| crystal | symmetry | system | theory | remark | result |
|---|---|---|---|---|---|
| LaNi₂Pd₂Pt | Cmmm | - | r²SCAN | - | average distance between Ni and its 8 nearest neighbours 2.668 Å |
| SrO3 | Aea2 | (100) surface, 17.6 Å film | mBEEF | - | CBM depth below vacuum 1.30 eV |
| Rh7In | Fm-3m | neutral In vacancy, 32-atom cell, In-rich | MACE-MPA-0 (machine-learned potential) | - | formation energy 2.54 eV |
| TlCdAsBr6 | P312 | (11-20) surface, 10.4 Å film | HISS+SOC | - | theoretical direct band gap 4.076 eV |
| Al₆NiRu₃ | Amm2 | (010) surface, 6.5 Å film | HSE06 | - | workfunction 4.67 eV |
| IrLaPdSb₂ | Cmme | - | PBEsol | doubtful: the k-mesh, or the interpolation on it, may be too coarse | density of states within about 0.4 eV of the Fermi energy 0.430 states/eV per atom |
| MoNb₂Ta₂W₇ | P3m1 | substitutional Hf impurity at the Nb site (Hf_Nb) (14-fold site), 1 in 6 | HSE06 | - | ΔE_sub 0.81 eV |
| CdS₂Te₃Zn₄ | Cm | (010) surface, 6.2 Å film | PET-OMat-S (machine-learned potential) | - | surface energy 0.26 J/m2 |
| BP₂Ti₆ | P6̄2m | (101̄0) surface, 22.6 Å film | r2SCAN-L | - | workfunction 3.81 eV |
| Co₄GaY₄ | C2/m | - | PBEsol | - | density of states within about 0.2 eV of the Fermi energy 0.985 states/eV per atom |
| CoFe₃Ni₆Pd₂ | Pm | neutral Co-on-Pd antisite defect (Co_Pd) (next to 4 Fe, 6 Ni and 2 Pd), 24-atom cell, from the pure elements | HSE06 | doubtful: it includes the strain energy of another functional's geometry | formation energy -0.25 eV |
| Co₃Fe₅Pt₂ | P4/mmm | - | HSE06 | - | theoretical energy gap 0.00 eV |